Simulation summary

| crystal | symmetry | system | method | remark | net p spin on the atom (in its PAW sphere) [electrons] |
|---|---|---|---|---|---|
| monoclinic HfO$_{2}$ | - | Ta interstitial (Ta$_{i}$), charge +2, spin 1/2, about C1 symmetry, nucleus: O with 4 Hf at 2.13 to 2.25 Å, 3.37 Å from the atom with the most spin | HSE06 | - | 0.010 |
| β-Si$_{3}$N$_{4}$ | - | vacancy on the N sublattice (V$_{N}$), charge 0, spin 1/2, on the N site with 3 Si at a mean 1.73 Å, about Cs symmetry, nucleus: N with 3 Si at 1.73 Å, 1.73 Å from the atom with the most spin | HSE06 | - | 0.044 |
| sapphire (Al$_{2}$O$_{3}$) | - | N interstitial (N$_{i}$), charge +1, spin 1, about C1 symmetry, nucleus: N with 1 O at 1.26 Å and 2 Al at 1.90 to 2.15 Å, part of the defect and with the most spin | HSE06 | a lower, rearranged state exists; the ground state is unsure | 0.826 |
| alpha-quartz SiO$_{2}$ | P3$_{2}$21, trigonal | O-Sn pair (O$_{i}$–Sn$_{Si}$), charge +2, spin 1, about C1 symmetry, nucleus: O with 2 Si at 1.57 to 1.65 Å, 3.43 Å from the atom with the most spin | HSE06 | - | 0.014 |